Simulation summary

Ca2PtO4 (Pbam) / DFT-HSE06 / calculated direct band gap 3.16 eV / calculated electronic band gap Eg with SOC included 2.86 eV / calculated lowest direct energy gap with spin–orbit effects 3.18 eV
C16H13ClO2 (P21) / r2SCAN+rVV10 / calculated direct band gap 2.44 eV
Gd2MgGeO6 (R-3) / DFT-HSE06 / calculated direct band gap 6.65 eV
SrSn3S4 (Pm) / DFT-HSE06 / calculated direct band gap 1.59 eV / calculated electronic band gap Eg with SOC included 1.47 eV / calculated lowest direct energy gap with spin–orbit effects 1.48 eV
Li4CoAlO6 (C2) / DFT-HSE06 / calculated direct band gap 2.16 eV
LiTi3Cl8 (Cm) / DFT-HSE06 / calculated direct band gap 0.80 eV
UI2Br4 (P-1) / DFT-HSE06 / calculated direct band gap 1.77 eV / calculated electronic band gap Eg with SOC included 1.38 eV / calculated lowest direct energy gap with spin–orbit effects 1.41 eV
ordered CuI0.5Cl1.5 (Pm) / DFT-HSE06 / calculated direct band gap 1.45 eV
FeScTeO6 (P42nm) / DFT-HSE06 / calculated direct band gap 3.30 eV / calculated electronic band gap Eg with SOC included 3.27 eV
ThCoBi (F-43m) / DFT-HSE06 / calculated direct band gap 1.63 eV / calculated electronic band gap Eg with SOC included 0.97 eV / calculated lowest direct energy gap with spin–orbit effects 1.23 eV
Rb6HCl5 (C2/m) / DFT-HSE06 / calculated direct band gap 4.85 eV / calculated electronic band gap Eg with SOC included 4.75 eV
Nd2AlVO6 (P21/c) / DFT-HSE06 (remark: 4f levels left out) / calculated direct band gap 2.96 eV
AgCrO4 (C2/m) / DFT-HSE06 / calculated direct band gap 1.97 eV
CaRuO4F (C2/m) / DFT-HSE06 / calculated direct band gap 1.64 eV
C8H9NO5S (P-1) / DFT-HSE06 / calculated direct band gap 3.59 eV / calculated electronic band gap Eg with SOC included 3.59 eV
Tl2OsCl4F2 (C2/m) / r2SCAN+rVV10 / calculated direct band gap 0.99 eV / calculated electronic band gap Eg with SOC included 0.81 eV
Ba8P5I (I-4) / DFT-HSE06 / calculated direct band gap 1.77 eV / calculated electronic band gap Eg with SOC included 1.75 eV / calculated lowest direct energy gap with spin–orbit effects 1.75 eV
CsRbCuF4 (Cmcm) / DFT-HSE06 / calculated direct band gap 3.72 eV
MgNpCl6 (R-3) / r2SCAN+rVV10 / calculated direct band gap 1.73 eV / calculated electronic band gap Eg with SOC included 1.59 eV
Na2Pb(BO3)2 (R-3) / DFT-HSE06 / calculated direct band gap 3.86 eV / calculated electronic band gap Eg with SOC included 3.20 eV / calculated lowest direct energy gap with spin–orbit effects 3.87 eV
Sr3Ga2O5Cl2 (P212121) / DFT-r2SCAN / calculated direct band gap 4.29 eV
LiSrAmTeO6 (Pc) / DFT-HSE06 / calculated direct band gap 3.30 eV
LiPuVF6 (P-31c) / DFT-HSE06 / calculated direct band gap 2.68 eV
Ba4P2O (I4mm) / r2SCAN+rVV10 / calculated direct band gap 0.92 eV
NbP3O9 (Cc) / DFT-r2SCAN / calculated direct band gap 0.65 eV
TiSiO4 (F-43m) / DFT-HSE06 / calculated direct band gap 6.10 eV / calculated electronic band gap Eg with SOC included 5.86 eV
Cs2KNbPo4 (I-42m) / DFT-HSE06 / calculated direct band gap 1.51 eV / calculated electronic band gap Eg with SOC included 1.04 eV / calculated lowest direct energy gap with spin–orbit effects 1.04 eV
KVCl3 (P63/mmc) / DFT-HSE06 / calculated direct band gap 4.37 eV
Cs2CuAs (Cmcm) / DFT-HSE06 / calculated direct band gap 1.88 eV / calculated electronic band gap Eg with SOC included 1.66 eV
Tl2Fe(CO3)2 (C2/m) / DFT-HSE06 / calculated direct band gap 3.08 eV / calculated electronic band gap Eg with SOC included 2.78 eV
Sr2MgReO6 (I4/m) / DFT-HSE06 / calculated direct band gap 1.08 eV
Tl2SiS3 (P-1) / DFT-HSE06 / calculated direct band gap 2.77 eV / calculated electronic band gap Eg with SOC included 2.52 eV / calculated lowest direct energy gap with spin–orbit effects 2.61 eV [measured: band gap 2.6 eV]